Simulation summary

BiSb₃O₈ in C2; DFT-r2SCAN (remark: doubtful); harmonic average of the effective mass of holes over crystal directions 3.475 m_e
ZnTiO₃ (zinc titanium oxide) in Cmc2₁; SevenNet-0+D3(BJ) (machine-learned potential); Voigt–Reuss–Hill shear modulus 49.75 GPa; Hill Young's modulus EH 134.3 GPa; Poisson's ratio (Hill) 0.350; longitudinal acoustic velocity (polycrystalline average) 6.550 km/s; polycrystalline transverse sound velocity 3.148 km/s; Debye temperature (elastic) 478.7 K
Heusler ZrPd₂Al in Fm3̄m; DFT-HSE06; volume 17 Å³ per atom
PdPtTe₁₀ (palladium platinum telluride) in P1̄; DFT-r2SCAN; mean interatomic distance between palladium and its 6 nearest neighbouring atoms 2.776 Å
intermetallic Zn₂Ag₂Al in I4/mmm; LDA (VWN); density of states N(E) averaged over approximately EF ± 0.2 eV 0.290 states/eV per atom
Hf₃SiO₈ in Immm; PET-OMAD-S (machine-learned potential); volume 11 Å³ per atom
intermetallic CaIrSn in P4/nmm, +3% biaxial strain in the (001) plane; optB86b-vdW; density of states N(E) averaged over approximately EF ± 0.2 eV 0.651 states/eV per atom
SbInO₃ in Pnma; MACE-MPA-0 (machine-learned potential); Debye temperature (elastic) 367.9 K
V₄SiTe₈ in F4̄3m; DFT-PBEsol; bulk modulus K 62 GPa
AuSbO4 in I-4; MACE-MPA-0 (machine-learned potential) (remark: doubtful: it relaxed to a cell whose proportions differ from the given one's by over 8%); bulk modulus K 28 GPa
Sc3InAl2N6 in P-3m1; DFT-r2SCAN; harmonic average of the effective mass of holes over crystal directions 0.657 m_e
intermetallic TiRhAl₂ in P4/mmm; DFT-r2SCAN (remark: without LO-TO splitting); top zone-centre optical mode 360 cm^-1